P63/mcm Nb5N6(10-10) on F-43m ZnS(100) by r2SCAN+rVV10 with HSE06 band edges (remark: this method failed a lab check: a barrier's change between two metals on one substrate) -> n-type Schottky barrier 1.19 eV, p-type Schottky barrier 2.22 eV
4H-SiC(0001)/titanium trialuminide interface by r2SCAN with HSE06 band edges (remark: this method failed its lab check) -> n-type Schottky barrier 1.52 eV, p-type Schottky barrier 1.62 eV
diamond(001)/V₃Pt interface by r2SCAN with HSE06 band edges (remark: this method failed its lab check) -> n-type Schottky barrier 3.95 eV, p-type Schottky barrier 1.34 eV
gallium antimonide (001)/zirconium monogermanide interface by r2SCAN with HSE06 band edges (remark: this method failed its lab check) -> n-type Schottky barrier 0.34 eV, p-type Schottky barrier 0.19 eV
cadmium selenide (0001)/platinum interface by r2SCAN with HSE06 band edges (remark: this method failed a lab check: a barrier's change between two contacts on one III–V crystal; this method failed a lab check: a barrier's change between two nitrides or other such compounds on Si or Ge) -> n-type Schottky barrier -0.25 eV, p-type Schottky barrier 1.67 eV; vs expt.: Pt on CdSe: Schottky barrier for electrons 0.37 eV (298 K, vacuum-cleaved surface, photoresponse)
RuB2 on AlN(0001) by r2SCAN with HSE06 band edges (remark: this method failed its lab check) -> n-type Schottky barrier 2.57 eV, p-type Schottky barrier 3.03 eV
gallium arsenide (110)/lead interface by r2SCAN with HSE06 band edges (remark: this method failed a lab check: a barrier's change between two contacts on one III–V crystal; this method failed a lab check: a barrier's change between two nitrides or other such compounds on Si or Ge) -> n-type Schottky barrier 0.82 eV, p-type Schottky barrier 0.40 eV; vs expt.: Pb on GaAs: Schottky barrier for electrons 0.91 eV (300 K, n-type; average where reported values spread), Schottky barrier for holes 0.52 eV (single crystal, (100) face, p-type, I-V)
amorphous Ti0.8Be0.2O1.1N0.47 on GaN by r2SCAN with hybrid band edges (remark: a learned potential made the glass; this method failed a lab check: barrier for electrons) -> electron injection barrier 0.164 eV
AlGaN₂(0001)/ZrNi interface by r2SCAN with HSE06 band edges (remark: this method failed its lab check) -> n-type Schottky barrier 1.41 eV, p-type Schottky barrier 2.78 eV
monolayer MoSSe (S side down) on V(100) by r2SCAN+rVV10 with HSE06 band edges (remark: the sheet didn't stay whole; this method failed a lab check: a barrier's change between two contacts, against spectra) -> n-type Schottky barrier 1.236 eV, p-type Schottky barrier 0.711 eV
germanium covered by amorphous Hf₀.₆Al₀.₄O₁.₈ by r2SCAN with hybrid band edges (remark: a learned potential made the glass; this method failed its lab check) -> electron injection barrier 2.823 eV, hole injection barrier 3.141 eV
4H-SiC(0001)/Zr₃In interface by r2SCAN with HSE06 band edges (remark: this method failed its lab check) -> n-type Schottky barrier 0.94 eV, p-type Schottky barrier 2.20 eV